Calculated properties

rev-vdW-DF2 run on bare m-ZrO2(-111) surface, ordered monolayer of the carboxylic acid C12H24O2 (R-COOH → RCOO* + H*, R = undecyl, H* on a surface anion), grafting density 4.51 molecules/nm², 2 per simulation cell (remark: this kind of calculation missed its lab check; such tilts were far too large) finished: average inclination of the tails to the substrate normal = 42 degrees
rev-vdW-DF2 run on bare Rh(111), ordered monolayer of the alkyne C8H6 (R-C≡CH → RCC* + ½ H2, R = phenyl), 4.6 molecules per nm², 2 per cell (remark: this kind of calculation missed its lab check; such tilts were far too large) finished: average inclination of the tails to the substrate normal = 17.5 degrees
rev-vdW-DF2 run on pristine NiAl(110), ordered monolayer of the carboxylic acid C12H24O3 (R-COOH → RCOO* + ½ H2, R = 11-hydroxyundecyl), grafting density 3.46 molecules/nm², 2 per simulation cell (remark: this kind of calculation missed its lab check; such tilts were far too large) finished: average inclination of the tails to the substrate normal = 51.5 degrees
rev-vdW-DF2 run on bare RuAl(110), ordered monolayer of the phosphonic acid C6H2F5O3P (R-PO(OH)2 → RPO3H* + ½ H2, R = pentafluorophenyl), 3.19 molecules per nm², 2 per cell (remark: this kind of calculation missed its lab check; r2SCAN+rVV10's magnetism here may be an artefact; such tilts were far too large) finished: average inclination of the tails to the substrate normal = 34 degrees
rev-vdW-DF2 run on clean hexagonal La2O3(0001), ordered monolayer of the sulfonic acid C4H10O3S (R-SO3H → RSO3* + H*, R = butyl, H* on a surface anion), grafting density 4.99 molecules/nm², 2 per simulation cell (remark: this kind of calculation missed its lab check; such tilts were far too large; includes a rearrangement of the surface) finished: average inclination of the tails to the substrate normal = 20.5 degrees
rev-vdW-DF2 run on bare tetragonal SrTiO3(001), TiO2-ended, ordered monolayer of the phosphonic acid C8H19O3P (R-PO(OH)2 → RPO3H* + H*, R = octyl, H* on a surface anion), 4.95 molecules per nm², 3 per cell (remark: this kind of calculation missed its lab check; such tilts were far too large; a proton has passed between the heads, so the equation gives their average form) finished: average inclination of the tails to the substrate normal = 28.3 degrees
rev-vdW-DF2 run on clean Al(111) single-crystal surface, ordered monolayer of the carboxylic acid C5H10O2 (R-COOH → RCOO* + ½ H2, R = butyl), grafting density 4.15 molecules/nm², 2 per simulation cell (remark: this kind of calculation missed its lab check; such tilts were far too large) finished: average inclination of the tails to the substrate normal = 46 degrees
rev-vdW-DF2 run on clean Ta(110) single-crystal surface, ordered monolayer of the phosphonic acid C7H9O3P (R-PO(OH)2 → RPO3H* + ½ H2, R = benzyl), grafting density 5.21 molecules/nm², 2 per simulation cell (remark: this kind of calculation missed its lab check; such tilts were far too large) finished: average inclination of the tails to the substrate normal = 21.5 degrees
rev-vdW-DF2 run on pristine AlN(10-10), ordered monolayer of the carboxylic acid C7HF5O2 (R-COOH → RCOO* + H*, R = pentafluorophenyl, H* on a surface anion), grafting density 3.24 molecules/nm², 2 per simulation cell (remark: this kind of calculation missed its lab check; such tilts were far too large) finished: average inclination of the tails to the substrate normal = 34.5 degrees